GaAs [#216], interstitial H at the perfect screw dislocation, Burgers vector 1/2⟨110⟩, line along ⟨110⟩, core structure: glide set, reconstructed with a double period, one defect per 16.0 Å of line by r²SCAN (remark: this method missed its lab check in Si) → Eb to the dislocation (q = +1, Eb > 0 attractive) 1.35 eV, Eb to the dislocation (q = -1, Eb > 0 attractive) 1.56 eV
diamond cubic Si [Fd-3m], Pt on Si's site next to interstitial Na, charge 0, spin 1/2, about C1 symmetry, nucleus: Si with 1 Pt at 2.32 Å and 3 Si at 2.33 to 2.38 Å, 2.32 Å from the atom with the most spin by PBEsol on HSE06 geometries (remark: the ground state is unsure) → atomic spin population (Voronoi partitioning) 0.084 electrons